Computed values

We ran ensemble Monte Carlo (on r²SCAN's valleys corrected by HSE06) on In$_{4}$Se$_{3}$S (#186) and found that its mean velocity of electrons over their first 50 nm at 100 kV/cm is 2.88 10⁷ cm/s and its drift velocity of electrons at 100 kV/cm is 0.56 10⁷ cm/s.

We ran r²SCAN on antimonic sulfide (#40) and found that its electronic permittivity by r2SCAN is 6.76.

When antifluorite diberyllium carbide is calculated with r²SCAN+rVV10, the magnetic moment is 0.00 μB per atom.

We ran r²SCAN+rVV10 on O₂PbPt (Imma, orthorhombic) and found that its density is 11.91 g/cm³, its energy above competing phases is 12 meV/atom and its cohesive energy is 4.66 eV/atom.

We ran r²SCAN+rVV10 on AgAuSiSe$_{3}$ (#9) (temperature: 300) and found that its lattice thermal conductivity along c at 300 K by the Boltzmann equation in r2SCAN is 0.92 W/(m K).

When calcium dioxide (#142) is calculated with r²SCAN+rVV10, the density is 3.19 g/cm³, the energy above competing phases is 45 meV/atom and the cohesive energy is 4.82 eV/atom. As measured, CaO2 (I4/mmm) has a density of 3.23 g/cm³.

When Cu$_{2}$Hg$_{3}$SiS$_{6}$ (#19) is calculated with r²SCAN, the density is 6.02 g/cm³, the energy above competing phases is 65 meV/atom and the cohesive energy is 2.97 eV/atom.

We ran r²SCAN on the (0001) facet of cesium scandium tantalum oxide CsSc$_{2}$TaO$_{6}$ (#148) (remark: may be polar) and found that its surface energy is 0.81 J/m².

When Na$_{3}$Te$_{2}$Br (#167) is calculated with r²SCAN+rVV10, the density is 3.65 g/cm³, the energy above competing phases is 63 meV/atom and the cohesive energy is 2.75 eV/atom.

We ran r²SCAN on LiCaMgAlS$_{4}$ (#7) and found that its density is 2.07 g/cm³, its energy above competing phases is 76 meV/atom and its cohesive energy is 4.29 eV/atom.

When Li$_{2}$GeV$_{2}$O$_{8}$ (#81) is calculated with r²SCAN, the formation energy is -2.30 eV per atom.

We ran PBEsol, with the gap widened to HSE06's on zirconium(II) iodide (#194) (carriers: holes) and found that its electronic permittivity with the gap widened to HSE06's is 11.2 and its static permittivity with the gap widened to HSE06's is 11.2.

When the lithium manganese telluride LiMn$_{3}$Te$_{4}$ (#215) is calculated with r²SCAN, the formation energy is -0.60 eV per atom.

We ran r²SCAN+rVV10 on Tl2MgS4 (Fd-3m) and found that its volume is 23.7 Å³ per atom.

When AgGaTeS (Cc) is calculated with r²SCAN, the bulk modulus is 55 GPa.

We ran r²SCAN on the (100) facet of thallium tantalum oxide Tl$_{2}$Ta$_{4}$O$_{11}$ (#15) and found that its ionization energy is 7.06 eV.